{"compound": "CeAsS", "space_group": "P4/nmm", "method": "DFT (PBE)", "volume [Å^3/atom]": 21.9}
{"compound": "HfMoSi4", "space_group": "Cmme", "method": "optB88-vdW", "volume [Å^3/atom]": 15.3}
{"compound": "Er2Fe17C3", "space_group": "R-3m", "method": "DFT (PBE)", "volume [Å^3/atom]": 12.1}
{"compound": "Pt2AgCu5", "space_group": "Cmmm", "system": "-0.75% biaxial strain in the (010) plane", "method": "DFT (PBE)", "volume [Å^3/atom]": 13.6}
{"compound": "Cs2NaBiBr6", "space_group": "Fm-3m", "method": "MACE-MPA-0 (machine-learned potential)", "volume [Å^3/atom]": 39.4}
{"compound": "Ba3N", "space_group": "P6_3/mcm", "system": "-1% uniaxial strain along [0001]", "method": "PBE+D3", "volume [Å^3/atom]": 44.4}
{"compound": "Sc2InAlN4", "space_group": "P4/mmm", "method": "r2SCAN+SOC", "volume [Å^3/atom]": 11.1}
{"compound": "BAlSb2", "space_group": "P3m1", "method": "DFT (PBEsol)", "volume [Å^3/atom]": 23.2}